Computed values

Calculations on Al2GaB3N3As3 (space group #189) with PBE+D3(BJ) (remark: doubtful: the cell and its end members may not have kept one structure) yield a mixing energy relative to GaBNAs and AlBNAs in the P-6m2 structure of -1.651 meV/atom.